Q: What does DFT-r2SCAN give for BaSrP₂O₇ (space group Pnma, orthorhombic)?
A: The conduction-band effective mass is 0.55 m0.

Task: estimate the DFT-r2SCAN result for Sc2Rh5ZnGe2 (space group P4/mbm).
Answer: color coordinate L* 79, a* value 1, b* 7 and chroma (C*ab) 7

Q: What does DFT-r2SCAN give for ScNi6As4 (space group P-6m2)?
A: The Vzz(Sc) is -1.68 ×10²¹ V/m², the ηQ(Sc) is 0.00, the absolute value of eQV_zz/h at the scandium nucleus is 8.95 MHz and the highest ν_NQR(Sc) is 1.92 MHz.

Task: estimate the DFT-r2SCAN result for La₃Zn₂In (space group Cmmm, orthorhombic).
Answer: free-carrier plasma energy without interband screening 3.35 eV, smallest principal value of unscreened ħω_p 3.05 eV, ħω of the lowest plasmon 11.56 eV, −ε1/ε2 at 633 nm 0.21, solar absorptance of an opaque sample 39 % and light transmittance τv of a 10 nm layer 22 %

Q: What does DFT-r2SCAN give for AuZn2Ga8 (space group C2/m)?
A: The Au 5d orbital occupancy per atom is 9.5, the DOS-weighted average of E − EF over occupied Au 5d states is -5.80 eV, the Zn 3d orbital occupancy per atom is 10, the DOS-weighted average of E − EF over occupied Zn 3d states is -7.97 eV, the Ga 4s orbital occupancy per atom is 1.2 and the DOS-weighted average of E − EF over occupied Ga 4s states is -6.10 eV.

Q: What does DFT-r2SCAN give for La₂Pd₄CuAl₃ (space group P4̄m2, tetragonal)?
A: The energy width ΔE of the hyperbolic window is 0.00 eV and the avg. Im ε_inter for λ from 800 to 2500 nm is 37.

Q: What does DFT-r2SCAN give for La₂RhPt₃Sn₄ (space group P4̄m2, tetragonal)?
A: The N(EF) including spin-orbit coupling is 0.55 per eV per atom.

Task: estimate the r²SCAN+rVV10 result for La2Te (space group I4/mmm).
Answer: shear elastic modulus 28.6 GPa, Young's modulus (Y) 73.7 GPa, Poisson ratio 0.29, density 7.07 g/cm^3, modulus of hydrostatic compression 58.3 GPa and elastic anisotropy index Aᵁ 0.62